Computed values

r2SCAN+rVV10 with HSE06 band edges predicts that an antimony-on-gallium antisite defect in AlGa3Sb4 in P-43m (remark: further charges may be stable) has a unpaired electrons (charge +2) of 0.00, a unpaired electrons (charge +1) of 1 and a unpaired electrons (charge 0) of 0.00.

r2SCAN with HSE06 band edges gives a sulfur vacancy in stannite Cu2S4SiZn in I-42m a unpaired electrons (charge +2) of 0.00, a unpaired electrons (charge 0) of 0.00, a unpaired electrons (charge -1) of 1 and a unpaired electrons (charge -2) of 0.00.

r2SCAN with HSE06 band edges gives a titanium vacancy in BaO9Ti4 in Pmmn (site 4e at 0.25 0.54 0.69) a unpaired electrons (charge +2) of 0.00, a unpaired electrons (charge +1) of 1, a unpaired electrons (charge 0) of 2, a unpaired electrons (charge -1) of 1, a unpaired electrons (charge -2) of 0.00 and a unpaired electrons (charge -4) of 0.00.

r2SCAN with HSE06 band edges gives iron incorporated on the hafnium sublattice in ferroelectric orthorhombic HfO2 a unpaired electrons (charge +1) of 3, a unpaired electrons (charge 0) of 4, a unpaired electrons (charge -1) of 5, a unpaired electrons (charge -2) of 4, a unpaired electrons (charge -3) of 3 and a unpaired electrons (charge -4) of 2.

r2SCAN with HSE06 band edges predicts that nickel incorporated on the copper sublattice in AlCuSTe in Cc has a unpaired electrons (charge +1) of 2, a unpaired electrons (charge 0) of 1 and a unpaired electrons (charge -1) of 0.00.

r2SCAN with HSE06 band edges gives C on O's site in KBePO4 in Pna21 (site 4a at 0.01 0.59 0.01) a unpaired electrons (charge +2) of 0.00, a unpaired electrons (charge +1) of 1, a unpaired electrons (charge 0) of 0.00, a unpaired electrons (charge -1) of 1 and a unpaired electrons (charge -2) of 0.00.

r2SCAN with HSE06 band edges gives carbon incorporated on the oxygen sublattice in Al4BaO7 in Pnma (site 8d at 0.19 0.53 0.15) a unpaired electrons (charge +4) of 0.00, a unpaired electrons (charge 0) of 0.00, a unpaired electrons (charge -1) of 1 and a unpaired electrons (charge -2) of 0.00.

r2SCAN with HSE06 band edges predicts that indium incorporated on the tin sublattice in FePtSn2Ta2 in I-42d has a unpaired electrons (charge 0) of 1 and a unpaired electrons (charge -1) of 0.00.

r2SCAN with HSE06 band edges gives Nb on Li's site in Li3NbO4 in I-43m (remark: further charges may be stable) a unpaired electrons (charge +4) of 0.00, a unpaired electrons (charge +3) of 1, a unpaired electrons (charge +2) of 0.00, a unpaired electrons (charge +1) of 1, a unpaired electrons (charge -1) of 1 and a unpaired electrons (charge -2) of 0.00.

r2SCAN with HSE06 band edges predicts that N on O's site in brownmillerite Sr2In2O5 in Ima2 (site 4b at 0.25 0.62 0.39) has a unpaired electrons (charge 0) of 1 and a unpaired electrons (charge -1) of 0.00.

r2SCAN with HSE06 band edges predicts that a zinc-on-scandium antisite defect in spinel O4Sc2Zn (remark: further charges may be stable) has a unpaired electrons (charge 0) of 1 and a unpaired electrons (charge -1) of 0.00.

r2SCAN with HSE06 band edges predicts that lithium incorporated on the mercury sublattice in Cu2HgIn2S5 in Cm has a unpaired electrons (charge 0) of 1 and a unpaired electrons (charge -1) of 0.00.

r2SCAN+rVV10 with HSE06 band edges predicts that lithium incorporated on the magnesium sublattice in MgSe2Zn in P-4m2 has a unpaired electrons (charge +1) of 0.00, a unpaired electrons (charge 0) of 1 and a unpaired electrons (charge -1) of 0.00.

r2SCAN with HSE06 band edges gives sulfur incorporated on the fluorine sublattice in F6PtZn in R-3 a unpaired electrons (charge +2) of 1, a unpaired electrons (charge +1) of 2, a unpaired electrons (charge 0) of 1 and a unpaired electrons (charge -1) of 0.00.

r2SCAN+rVV10 with HSE06 band edges gives Se on P's site in SrCaP2 in P-62m (site 4h at 1/3 2/3 0.31) a unpaired electrons (charge +1) of 0.00, a unpaired electrons (charge 0) of 1 and a unpaired electrons (charge -1) of 0.00.

r2SCAN with HSE06 band edges gives a hydrogen interstitial in AgAsMgO4 in I-4 a unpaired electrons (charge +1) of 0.00, a unpaired electrons (charge 0) of 1 and a unpaired electrons (charge -1) of 0.00.

r2SCAN with HSE06 band edges predicts that Ta on Li's site in ferroelectric LiNbO3 in R3c (remark: further charges may be stable) has a unpaired electrons (charge +4) of 0.00 and a unpaired electrons (charge +3) of 1.

r2SCAN with HSE06 band edges predicts that magnesium incorporated on the sodium sublattice in K5Mo4Na3O16 in P1 (site 1a at 0.7 0.36 0.08) (remark: further charges may be stable) has a unpaired electrons (charge +1) of 0.00 and a unpaired electrons (charge 0) of 1.

r2SCAN+rVV10 with HSE06 band edges gives a sulfur vacancy in Ba2S4Ti in Pnma (site 8d at 0.17 0.51 0.65) (remark: further charges may be stable; From another starting structure this defect rearranged the whole cell, so a lower form exists, its energies are upper limits, and its levels may be wrong) a unpaired electrons (charge +2) of 0.00, a unpaired electrons (charge +1) of 1 and a unpaired electrons (charge 0) of 0.00.

r2SCAN with HSE06 band edges predicts that Cr on Mg's site in Mg4CdS5 in I-4m2 (site 4e at 0 0 0.4) has a unpaired electrons (charge +2) of 2, a unpaired electrons (charge +1) of 3, a unpaired electrons (charge 0) of 4 and a unpaired electrons (charge -1) of 5.

r2SCAN+rVV10 with HSE06 band edges predicts that a lithium vacancy in Cl6Cs2LiSc in R-3m (remark: further charges may be stable) has a unpaired electrons (charge 0) of 1 and a unpaired electrons (charge -1) of 0.00.

r2SCAN+rVV10 with HSE06 band edges predicts that a phosphorus vacancy in Al4P6S18 in C2 (site 4c at 0.19 0.19 0.17) (remark: further charges may be stable) has a unpaired electrons (charge +1) of 0.00, a unpaired electrons (charge 0) of 1 and a unpaired electrons (charge -1) of 0.00.

r2SCAN with HSE06 band edges predicts that niobium incorporated on the hafnium sublattice in Hf2N2O in P1 (site 1a at 0.51 0.0 0.49) has a unpaired electrons (charge +1) of 0.00, a unpaired electrons (charge 0) of 1 and a unpaired electrons (charge -1) of 0.00.

r2SCAN with HSE06 band edges gives S on Zn's site in CdZnS2 in P-4m2 a unpaired electrons (charge +2) of 0.00, a unpaired electrons (charge +1) of 1, a unpaired electrons (charge 0) of 0.00, a unpaired electrons (charge -1) of 1 and a unpaired electrons (charge -2) of 0.00.